compound  case  method  remark  mean per-molecule reaction energy (ΔE) [eV]  reaction energy of putting back the most weakly held molecule [eV]
amorphous SiO2 with 4.1 OH/nm²  full inhibitor layer of pyridine (bound by pyridine → pyridine*), 1.45 nm² cell, 2.1 molecules per nm²  rev-vdW-DF2//r2SCAN+rVV10  r2SCAN+rVV10 missed its lab check on layers' densities and losses; one more molecule would fit; one patch of a glass that a learned potential made; the slab has a lower form; this layer may not form  -0.91  -0.75